First-principles data

## Ag6Al (space group C2/m), Au substituting for Ag (next to 11 Ag and 1 Al), 1 in 24
r²SCAN results
lattice parameter a: 9.109 angstrom
b lattice parameter: 4.114 angstrom
lattice parameter c: 6.397 angstrom
doped-site bond distance d_avg, averaged over the 12 nearest neighbours: 2.900 angstrom
ΔV_atom/V_atom: 0.034 %

## Mg3Y2Si3N8 (space group Pm), Sb_{Si} (site 2 of 2), 1 in 6
LDA results
calculated largest energy gap near the Fermi level: 0.943 eV
calculated HOMO-LUMO gap: 0.000 eV

## Sc4CoCu3 (space group P4/mmm), (110) face, 11.2 Å film
HSE results
remark: doubtful
E_vac − E_F: 3.56 eV

## NbMoN (space group P3m1)
MACE-MPA-0 (machine-learned potential) results
Voigt–Reuss–Hill shear modulus: 31.66 GPa
isotropic Young's modulus in the Voigt–Reuss–Hill (VRH) scheme: 91.21 GPa
C11: 364.1 GPa
C12: 158.7 GPa
C13: 220.5 GPa
C33: 400.6 GPa

## Zr6C5O (space group C2/m)
MACE-MPA-0 (machine-learned potential) results
remark: without LO-TO splitting
ω_max(Γ): 644 cm⁻¹

## ScHfIr2 (space group Immm)
SG4 results
density of states within about 0.4 eV of the Fermi energy: 0.525 states/eV per atom

## ScHfSb (space group P4/nmm), W_{Sc}, 1 in 8
r²SCAN results
lattice parameter a: 4.211 angstrom
lattice parameter c: 7.680 angstrom
doped-site bond distance d_avg, averaged over the 5 nearest neighbours: 2.913 angstrom
ΔV_atom/V_atom: -0.614 %

## NbW2S3Te3 (space group Cm), sheet, 1 layer
optB86b-vdW results
density of states within about 0.2 eV of the Fermi energy: 0.454 states/eV per atom